NaInSn2 (space group P212121) (pair: In Sn) was studied in PET-MAD, in a cluster expansion on structures that the potential relaxed and DFT didn't, where its order–disorder temperature TOD from a cluster expansion (CE) of ML-potential energies equals 370 K, its onset temperature of the fully disordered phase (ML-potential cluster expansion) equals 840 K, its proportion of antisites at 1000 K predicted by a cluster expansion of machine learning interatomic potential energies equals 62.4 % and its chemical ordering energy from a cluster expansion fitted to a machine-learning potential equals 31 meV atom⁻¹. Within PET-MAD, in a cluster expansion on structures that the potential relaxed and DFT didn't, BaAg3Al2 (space group Cmcm) (pair: Ag Al) is found to have an order–disorder temperature TOD from a cluster expansion (CE) of ML-potential energies of 1360 K, a proportion of antisites at 1000 K predicted by a cluster expansion of machine learning interatomic potential energies of 13 % and a chemical ordering energy from a cluster expansion fitted to a machine-learning potential of 69 meV atom⁻¹.